According to r2SCAN, monoclinic CaB₂C₁₆ [#8] has a formation energy of -0.08 eV/atom.
According to r2SCAN+U, hexagonal dysprosium manganite (DyMnO₃) [#185] has a formation energy of -3.07 eV/atom.
According to r2SCAN+rVV10, monoclinic Zn₄BiSb₇ [#4] has a formation energy of -0.02 eV/atom.
According to PBEsol, SrCu2Al2Si [Cmmm] has a formation energy of -0.30 eV/atom.
According to r2SCAN+D4, rhombohedral zirconium diselenide (ZrSe₂) [#166] has a formation energy of -1.57 eV/atom.
According to r2SCAN, tetragonal ordered Mg₂.₂₅Zn₀.₇₅N₂ [#123] has a formation energy of -0.68 eV/atom.
At the r2SCAN level, monoclinic KCuMgSiS₄ [#7] shows a formation energy of -1.06 eV/atom.
According to HSE06, trigonal Cd₂(CN₂)F₂ [#164] has a formation energy of -0.93 eV/atom.
At the r2SCAN+rVV10 level, triclinic BaBi₂O₄ [#2] shows a formation energy of -1.82 eV/atom.
According to r2SCAN, Mg2ScO3 [P-3m1] has a formation energy of -2.94 eV/atom.
According to r2SCAN, trigonal BaMgSn₂Te₂O₁₂ [#149] has a formation energy of -1.88 eV/atom.
According to r2SCAN, Sc3MgO [Pm-3m] has a formation energy of -1.32 eV/atom.